{"compound": "perovskite RbMnF3", "space_group": "Pm-3m", "system": "+1% biaxial strain in the (001) plane", "method": "CHGNet 0.3.0 (machine-learned potential)", "E_strain [meV atom⁻¹]": 1.146, "half-trace of the in-plane stress tensor (compression negative) [GPa]": 1.079}
{"compound": "tetragonal ordered Mg₀.₅Zn₀.₅O", "space_group": "P4̄m2, no. 115", "system": "biaxial ε∥ = -2%, (001) plane", "method": "SCAN", "E_strain [meV atom⁻¹]": 4.000, "half-trace of the in-plane stress tensor (compression negative) [GPa]": -2.332}
{"compound": "C", "system": "2D sheet, under an in-plane biaxial strain of +1.2%", "method": "LCBOP (force field)", "E_strain [meV atom⁻¹]": 9.077, "average in-plane stress (tensile positive) [N/m]": 4.464}
{"compound": "hexagonal MoSSe", "space_group": "P6̄m2, no. 187", "system": "-1% [0001] uniaxial strain", "method": "SevenNet-l3i5+D3(BJ) (machine-learned potential)", "E_strain [meV atom⁻¹]": 0.321, "uniaxial tensile stress (negative in compression) [GPa]": -0.585}